Simulation summary

4H-SiC (P63mc), N on C's site next to Sc on Si's site, in its lowest form at each charge
functional: DD-r2SCAN
remark: not checked against measurements
lowest principal value of the force dipole tensor at defect charge q = 0 (positive when it dilates the crystal): 3.5 eV
middle principal value of the elastic dipole tensor Pij at q = 0 (positive = expands the crystal): 9.7 eV
largest principal value of the elastic dipole tensor in charge state 0 (positive for lattice expansion): 15.3 eV

hexagonal gallium nitride, nearest-neighbor As_{N}–Be_{Ga} pair, most favourable atomic arrangement for each defect charge
functional: DFT-r2SCAN
remark: not checked against measurements
lowest eigenvalue of the elastic dipole tensor in charge state -1, with the Fermi level at the VBM (positive for lattice expansion): 9.2 eV
intermediate principal double-force moment of the defect (elastic dipole, positive = expansive), charge -1, Fermi level at the top of the valence band: 11.8 eV
largest eigenvalue of the defect force-dipole tensor at charge -1, with the Fermi level at the valence band edge (positive when the defect expands the lattice): 14.5 eV

alpha-germanium, nearest-neighbor V_{Ge}–Hᵢ pair, most favourable atomic arrangement for each defect charge
functional: DD-r2SCAN
lowest eigenvalue of the elastic dipole tensor in charge state -2, with the Fermi level at the VBM (positive for lattice expansion): -10.1 eV
intermediate principal double-force moment of the defect (elastic dipole, positive = expansive), charge -2, Fermi level at the top of the valence band: -1.7 eV
largest eigenvalue of the defect force-dipole tensor at charge -2, with the Fermi level at the valence band edge (positive when the defect expands the lattice): -0.8 eV

β-gallium(III) oxide, nearest-neighbor Ti_{Ga}–V_{Ga} pair, most favourable atomic arrangement for each defect charge
functional: DD-r2SCAN
remark: not checked against measurements
lowest eigenvalue of the elastic dipole tensor in charge state -2, with the Fermi level at the VBM (positive for lattice expansion): -7.4 eV
intermediate principal double-force moment of the defect (elastic dipole, positive = expansive), charge -2, Fermi level at the top of the valence band: 4.6 eV
largest eigenvalue of the defect force-dipole tensor at charge -2, with the Fermi level at the valence band edge (positive when the defect expands the lattice): 10.2 eV

m-hafnia, nearest-neighbor Sc_{Hf}–Cuᵢ pair, most favourable atomic arrangement for each defect charge
functional: DFT-HSE06
remark: the supercell may bias an open shell's anisotropy; not checked against measurements
lowest eigenvalue of the elastic dipole tensor in charge state +1, with the Fermi level at the VBM (positive for lattice expansion): 0.7 eV
intermediate principal double-force moment of the defect (elastic dipole, positive = expansive), charge +1, Fermi level at the top of the valence band: 6.8 eV
largest eigenvalue of the defect force-dipole tensor at charge +1, with the Fermi level at the valence band edge (positive when the defect expands the lattice): 12.1 eV

Ni (Fm-3m), Ga on Ni's site next to a vacancy of Ni, in the lowest form on its migration path
functional: RPBE
remark: this method missed its lab check
lowest principal value of the force dipole tensor (positive when it dilates the crystal): -2.3 eV
second-largest principal component of the elastic dipole tensor (positive if the defect expands the lattice): -1.5 eV
largest principal value of the elastic dipole tensor (positive for lattice expansion): -1.1 eV

bixbyite indium(III) oxide (Ia3̄), nearest-neighbor Ge_{In}–N_{O} pair, most favourable atomic arrangement for each defect charge
functional: DFT-r2SCAN
remark: not checked against measurements
lowest principal value of the force dipole tensor at defect charge q = 0 (positive when it dilates the crystal): -10.5 eV
middle principal value of the elastic dipole tensor Pij at q = 0 (positive = expands the crystal): -10.0 eV
largest principal value of the elastic dipole tensor in charge state 0 (positive for lattice expansion): -7.3 eV

sphalerite zinc selenide, nearest-neighbor V_{Se}–Hᵢ pair, most favourable atomic arrangement for each defect charge
functional: DFT-r2SCAN
remark: not checked against measurements
lowest eigenvalue of the elastic dipole tensor in charge state +1, with the Fermi level at the VBM (positive for lattice expansion): -4.2 eV
intermediate principal double-force moment of the defect (elastic dipole, positive = expansive), charge +1, Fermi level at the top of the valence band: 2.3 eV
largest eigenvalue of the defect force-dipole tensor at charge +1, with the Fermi level at the valence band edge (positive when the defect expands the lattice): 3.0 eV

rutile germania, substitutional vanadium impurity at the germanium site, most favourable atomic arrangement for each defect charge
functional: DD-r2SCAN
remark: not checked against measurements
lowest eigenvalue of the elastic dipole tensor in charge state +1, with the Fermi level at the VBM (positive for lattice expansion): -1.2 eV
intermediate principal double-force moment of the defect (elastic dipole, positive = expansive), charge +1, Fermi level at the top of the valence band: 0.5 eV
largest eigenvalue of the defect force-dipole tensor at charge +1, with the Fermi level at the valence band edge (positive when the defect expands the lattice): 5.8 eV

ZrSiO4 (I41/amd), interstitial Mo, in the lowest form on its migration path
functional: DFT-r2SCAN
remark: the supercell may bias an open shell's anisotropy; not checked against measurements
lowest eigenvalue of the elastic dipole tensor in charge state +2, with the Fermi level at the VBM (positive for lattice expansion): 12.1 eV
intermediate principal double-force moment of the defect (elastic dipole, positive = expansive), charge +2, Fermi level at the top of the valence band: 13.7 eV
largest eigenvalue of the defect force-dipole tensor at charge +2, with the Fermi level at the valence band edge (positive when the defect expands the lattice): 26.1 eV

rutile tin dioxide (P4₂/mnm), nearest-neighbor Ga_{Sn}–Nb_{Sn} pair, most favourable atomic arrangement for each defect charge
functional: HSEsol
remark: the supercell may bias an open shell's anisotropy; not checked against measurements
lowest eigenvalue of the elastic dipole tensor in charge state +1, with the Fermi level at the VBM (positive for lattice expansion): -14.2 eV
intermediate principal double-force moment of the defect (elastic dipole, positive = expansive), charge +1, Fermi level at the top of the valence band: -10.2 eV
largest eigenvalue of the defect force-dipole tensor at charge +1, with the Fermi level at the valence band edge (positive when the defect expands the lattice): 1.1 eV

α-quartz silica (P3₂21), nearest-neighbor Ga_{Si}–Hᵢ pair, most favourable atomic arrangement for each defect charge
functional: DFT-HSE06
remark: not checked against measurements
lowest principal value of the force dipole tensor at defect charge q = 0 (positive when it dilates the crystal): 0.7 eV
middle principal value of the elastic dipole tensor Pij at q = 0 (positive = expands the crystal): 1.3 eV
largest principal value of the elastic dipole tensor in charge state 0 (positive for lattice expansion): 4.8 eV

hafnium silicate (I4₁/amd), nearest-neighbor F_{O}–Ti_{Hf} pair, most favourable atomic arrangement for each defect charge
functional: DFT-r2SCAN
remark: the supercell may bias an open shell's anisotropy; not checked against measurements
lowest eigenvalue of the elastic dipole tensor in charge state -1, with the Fermi level at the VBM (positive for lattice expansion): 4.9 eV
intermediate principal double-force moment of the defect (elastic dipole, positive = expansive), charge -1, Fermi level at the top of the valence band: 6.9 eV
largest eigenvalue of the defect force-dipole tensor at charge -1, with the Fermi level at the valence band edge (positive when the defect expands the lattice): 11.9 eV

sphalerite (zinc sulphide), S_{Zn} defect, most favourable atomic arrangement for each defect charge
functional: DFT-r2SCAN
remark: not checked against measurements
lowest eigenvalue of the elastic dipole tensor in charge state -1, with the Fermi level at the VBM (positive for lattice expansion): 3.1 eV
intermediate principal double-force moment of the defect (elastic dipole, positive = expansive), charge -1, Fermi level at the top of the valence band: 4.4 eV
largest eigenvalue of the defect force-dipole tensor at charge -1, with the Fermi level at the valence band edge (positive when the defect expands the lattice): 8.4 eV

sapphire (aluminum oxide), nearest-neighbor C_{Al}–Si_{Al} pair, most favourable atomic arrangement for each defect charge
functional: DD-r2SCAN
remark: not checked against measurements
lowest principal value of the force dipole tensor at defect charge q = 0 (positive when it dilates the crystal): -8.9 eV
middle principal value of the elastic dipole tensor Pij at q = 0 (positive = expands the crystal): -8.9 eV
largest principal value of the elastic dipole tensor in charge state 0 (positive for lattice expansion): 0.2 eV

magnesium oxide (Fm3̄m), nearest-neighbor B_{Mg}–Na_{Mg} pair, most favourable atomic arrangement for each defect charge
functional: DD-r2SCAN
remark: the supercell may bias an open shell's anisotropy; not checked against measurements
lowest eigenvalue of the elastic dipole tensor in charge state +1, with the Fermi level at the VBM (positive for lattice expansion): 5.4 eV
intermediate principal double-force moment of the defect (elastic dipole, positive = expansive), charge +1, Fermi level at the top of the valence band: 9.6 eV
largest eigenvalue of the defect force-dipole tensor at charge +1, with the Fermi level at the valence band edge (positive when the defect expands the lattice): 13.1 eV

boron nitride (F4̄3m), nearest-neighbor Mg_{B}–V_{N} pair, most favourable atomic arrangement for each defect charge
functional: DD-r2SCAN
remark: not checked against measurements
lowest principal value of the force dipole tensor at defect charge q = 0 (positive when it dilates the crystal): 12.2 eV
middle principal value of the elastic dipole tensor Pij at q = 0 (positive = expands the crystal): 16.1 eV
largest principal value of the elastic dipole tensor in charge state 0 (positive for lattice expansion): 16.1 eV

wurtzite beryllium oxide (P6₃mc), nearest-neighbor B_{Be}–V_{Be} pair, most favourable atomic arrangement for each defect charge
functional: DFT-r2SCAN
remark: not checked against measurements
lowest principal value of the force dipole tensor at defect charge q = 0 (positive when it dilates the crystal): -4.1 eV
middle principal value of the elastic dipole tensor Pij at q = 0 (positive = expands the crystal): 0.5 eV
largest principal value of the elastic dipole tensor in charge state 0 (positive for lattice expansion): 1.0 eV

HfZrO4 (Pc), Si on Hf's site next to Ta on Hf's site, an ordered alloy, in its lowest form at each charge
functional: DFT-HSE06
remark: not checked against measurements
lowest eigenvalue of the elastic dipole tensor in charge state -1, with the Fermi level at the VBM (positive for lattice expansion): -5.1 eV
intermediate principal double-force moment of the defect (elastic dipole, positive = expansive), charge -1, Fermi level at the top of the valence band: 6.4 eV
largest eigenvalue of the defect force-dipole tensor at charge -1, with the Fermi level at the valence band edge (positive when the defect expands the lattice): 7.8 eV

sinoite (disilicon dinitride oxide), Cᵢ defect, lowest-energy structure on the migration pathway
functional: DFT-r2SCAN
remark: a rival form or path lies close; not checked against measurements
lowest principal value of the force dipole tensor at defect charge q = 0 (positive when it dilates the crystal): 2.7 eV
middle principal value of the elastic dipole tensor Pij at q = 0 (positive = expands the crystal): 6.2 eV
largest principal value of the elastic dipole tensor in charge state 0 (positive for lattice expansion): 10.8 eV